| compound | symmetry | system | method | average volume per atom [A^3/atom] |
|---|---|---|---|---|
| Ni₇Pt₂Fe₂Mn | Pmmm, #47 | uniaxial strain ε = +2% along [001] | PET-OMat-S (machine-learned potential) | 12.1 |
| PdPtSi | F-43m, #216 | - | DFT-PBEsol | 15.1 |
| ordered WGe₀.₅Si₁.₅ | Cm, #8 | uniaxial strain ε = +2% along [001] | DFT-r2SCAN | 14.0 |
| MgSnN2 | P3m1 | - | MACE-MPA-0 (machine-learned potential) | 14.5 |